We ran HSE06 on r2SCAN geometries on a Zn atom (neighbours O at 1.98, 2.01, 2.07, 2.23 and 2.28 Å; nearest metal Zn at 2.82 Å; 2.43 Å from the defect) at interstitial H (charge 0; as H on metal; nearest metals Zn at 1.8 Å, Ga at 2.3 Å, Zn at 2.4 Å, Ga at 2.5 Å and Ga at 3.3 Å) in non-crystalline InGaZnO4 formed by cooling at 270 kelvin per picosecond (remark: a learned potential made the glass; the structure isn't a minimum in HSE06; the isotropic part lacks core polarization; this form is never the stable one in HSE06) and found that its isotropic HFCC of ⁶⁷Zn is -10.0 MHz, its smallest-magnitude principal component of the zinc-67 hyperfine interaction is -9.6 MHz, its zinc-67 principal hyperfine parameter A of intermediate magnitude is -10.1 MHz and its ⁶⁷Zn hyperfine tensor eigenvalue of greatest magnitude is -10.4 MHz. We ran scalar-relativistic PBE0 on the isolated neutral Ta–Bi diatomic system (lowest state found, referenced to the free atoms) (remark: not checked against measurements) and found that its energy relative to the separated atoms at R = 0.45 Å is 7964.6 eV, its energy relative to the separated atoms at R = 0.5 Å is 5535.8 eV, its energy relative to the separated atoms at R = 0.6 Å is 2856.2 eV, its energy relative to the separated atoms at R = 0.7 Å is 1591.0 eV, its energy relative to the separated atoms at R = 0.8 Å is 927.4 eV and its energy relative to the separated atoms at R = 0.9 Å is 561.7 eV. We ran RPBE ΔSCF on r2SCAN+rVV10 geometries on a Si atom (in C4H10NSi; bonded to H and N, and to 3 Ru of the surface) of reacted SiH3(NEt2) (split into C4H10NSi (on Ru) and 3 × H (on Ru)) on adsorbate-free Ru(0001) (at a coverage of 0.99/nm²) (remark: its lab check passed, but had no case like this; other products may be lower) and found that its E_B(Si 2p3/2) (E_F = 0, calibrated to one experimental line) is 99.36 eV. We ran rev-vdW-DF2 on loss of one N atom from adsorbed CH3N to the surface, forming CH3* and N*, on Al-terminated RuAl(100) and found that its stretched C-N bond length in the TS geometry (bond breaking) is 2.05 angstrom, its imaginary frequency of the transition state (magnitude, rigid slab) is 540 cm-1, its transition-state net Bader charge of the adsorbate is -1.90 e and its E_ZPE(TS) − E_ZPE(IS) is -0.11 eV. We ran harmonic transition-state theory on RPBE//rev-vdW-DF2 on the dissociation of adsorbed CH3NH2 into adsorbed CH2NH2 and H on Mo(110) and found that its base-10 logarithm of the forward reaction rate constant in s⁻¹ at 200 °C is 4.0, its base-10 logarithm of the forward reaction rate constant in s⁻¹ at 300 °C is 5.4, its base-10 logarithm of the forward reaction rate constant in s⁻¹ at 400 °C is 6.4, its log10 of the reverse rate coefficient in s⁻¹ per surface site at 300 °C, for unit coverages of the reacting species is 2.8 and its base-10 logarithm of the reactive sticking coefficient at 300 °C is -5.8. When the reaction Hf(MeCp)2Me(OMe) → Hf(MeCp)2(OMe)* + Me* (Hf(MeCp)2Me(OMe) = methoxo(methyl)bis(methylcyclopentadienyl)hafnium) at a full inhibitor layer of ethanol (bound by EtOH → C2H5O* + ½ H2; 4.7 per nm²) on bare Cu(111) (1.48 nm² cell, gas at 10 Pa) is calculated with transition-state theory on rev-vdW-DF2//r2SCAN+rVV10 (remark: not checked against measurements; a product has no bond to the surface, and might desorb; no saddle was found; the inhibitors move aside, over an unknown barrier; the product can fall back, so it assumes a further step that takes 1 s; the products lie above the transition state; with estimated vibrations), the log10 of the net rate per site in s⁻¹ at 150 °C, ignoring competing reactions is -26.9, the log10 of the net rate per site in s⁻¹ at 250 °C, ignoring competing reactions is -24.7 and the log10 of the net rate per site in s⁻¹ at 350 °C, ignoring competing reactions is -23.1. When Al(CH3CH(CH2)CH3)2Cp adsorbed on Al/Ni-terminated NiAl(110) is calculated with r2SCAN+rVV10//rev-vdW-DF2 (remark: the same calculation in rev-vdW-DF2 missed its lab check; some starts fell apart, so it may be short-lived), the ΔE_f (reference: Al(CH3CH(CH2)CH3)2Cp gas) is -1.30 eV and the reaction energy of formation from solid aluminum, gaseous CH4 and gaseous H2 is 10.97 eV. We ran harmonic transition-state theory on optB88-vdW//rev-vdW-DF2 on the reaction Ir(acac)(CO)2* → Ir(acac)(CO)* + CO* on Ir(111) precovered with 6.2 CH3 per nm² (1.61 nm² cell, acac: acetylacetonate) (remark: the same calculation in rev-vdW-DF2 missed its lab check on clean surfaces' barriers; may be too fast, as any rise to the separated fragments isn't counted) and found that its base-10 logarithm of the forward reaction rate constant in s⁻¹ at 200 °C is 9.1, its base-10 logarithm of the forward reaction rate constant in s⁻¹ at 300 °C is 9.8, its base-10 logarithm of the forward reaction rate constant in s⁻¹ at 400 °C is 10.3 and its common logarithm of the reaction probability per surface collision from the gas phase at 300 °C, layer blocking not included is 0.0. When ZrCp(NMe2)3 adsorbed on bare rutile TiO2(110) (coverage 0.87 per nm², intact) is calculated with r2SCAN+rVV10 (remark: at best metastable, as a reacted form is lower in r2SCAN+rVV10), the net Bader charge of the adsorbate is 0.25 e and the adsorption-induced vacuum level shift is -1.78 eV. We ran r2SCAN-D4//ωB97X-D3(BJ) on dissociative electron attachment to gas-phase AsH2(CF3) yielding H⁻ and AsH(CF3) (remark: not checked against measurements) and found that its thermochemical threshold at 0 K is 2.39 eV. When interstitial Mo in Pb2ZrTiO6 (R3m) (with the pure elements as reservoirs) is calculated with rev-vdW-DF2 with HSE06 band edges (remark: a lower state may be missing; not checked against measurements), the formation energy with the Fermi level at midgap is 2.41 eV and the defect charge state q (E_F at midgap) is 5 e. We ran DFT (LDA) on O-deficient, Zn-doped monoclinic Hf0.5Zr0.5O2 (P21/c), 9.38% of cation sites holding Zn and 4.69% of O sites empty for charge neutrality (zero stress, one Zr15Hf14Zn3O61 special quasirandom structure (SQS)) (remark: not checked against measurements) and found that its ΔE vs. Pca2_1 is -33.4 meV per formula unit.